First-principles data

MVS predicts that a (100)-oriented film of YPd2Au8 (film thickness ~7 Å, plane indexed on the ordered lattice, Li replacing the outermost Au atoms) (remark: doubtful) has an electronic density of states near the Fermi level (within about 0.2 eV) of 0.393 states/eV per atom.
PBEsol gives the CdSn4Te5 (1 1 0) surface in I4 (20.9-Å-thick slab) an electronic density of states near the Fermi level (within about 0.2 eV) of 0.157 states/eV per atom.
rMS-RPBEl gives the AuCuIn (0 0 1) surface in I4/mmm (13.6-Å-thick slab) an electronic density of states near the Fermi level (within about 0.2 eV) of 0.329 states/eV per atom.
PBEsol predicts that the CeCuOS (1 0 0) surface in P4/nmm (5.8-Å-thick slab) has an electronic density of states near the Fermi level (within about 0.2 eV) of 1.646 states/eV per atom, a spin polarization around the Fermi energy of 92.29 % and a highest spin moment of any atom of 0.780 μ_B.
r2SCAN gives Mo2Al in P-3m1 an electronic density of states near the Fermi level (within about 0.2 eV) of 0.469 states/eV per atom and an average v_F of 6.301 10⁵ m/s.
r2SCAN gives the (100) surface of Ru2Co3 in C2/m (7.2 Å film) an electronic density of states near the Fermi level (within about 0.2 eV) of 0.889 states/eV per atom, a spin polarization around the Fermi energy of -3.39 % and a highest spin moment of any atom of 2.092 μ_B.
r2SCAN predicts that the HfTi3Bi2P2 (11-20) surface in P3m1 (7.3-Å-thick slab) has an electronic density of states near the Fermi level (within about 0.2 eV) of 0.641 states/eV per atom.
r2SCAN predicts that rock salt zirconium mononitride in Fm-3m has an electronic density of states near the Fermi level (within about 0.2 eV) of 0.326 states/eV per atom and an average v_F of 10.40 10⁵ m/s.
PBEsol gives the Ti3Rh2Pd (1 1 0) surface in P4/mmm (8.2-Å-thick slab) an electronic density of states near the Fermi level (within about 0.2 eV) of 1.174 states/eV per atom.
PBEsol gives the (100) surface of BaPdInSn2 in I4mm (7.3 Å film) (remark: doubtful) an electronic density of states near the Fermi level (within about 0.2 eV) of 0.520 states/eV per atom.
LDA predicts that TaCoAl2 in P4/mmm has an electronic density of states near the Fermi level (within about 0.2 eV) of 0.478 states/eV per atom and an average v_F of 3.226 10⁵ m/s.
HSE12s predicts that the Ti2Ni3Si4 (11-20) surface in P-3m1 (7.6-Å-thick slab) has an electronic density of states near the Fermi level (within about 0.2 eV) of 0.369 states/eV per atom.
r2SCAN+SOC predicts that the V8Ir (1 0 0) surface in I4/mmm (8.9-Å-thick slab) has an electronic density of states near the Fermi level (within about 0.2 eV) of 1.151 states/eV per atom.
HSE06 gives the AgCu9 (1 0 0) surface in C2/m (8.1-Å-thick slab) (remark: doubtful) an electronic density of states near the Fermi level (within about 0.2 eV) of 0.288 states/eV per atom.
r2SCAN+SOC predicts that tantalum arsenide in P63/mmc has an electronic density of states near the Fermi level (within about 0.2 eV) of 0.236 states/eV per atom and an average v_F of 3.240 10⁵ m/s.
PBEsol predicts that the CaMgCu (1 0 0) surface in Pbcm (17.1-Å-thick slab) has an electronic density of states near the Fermi level (within about 0.2 eV) of 0.602 states/eV per atom.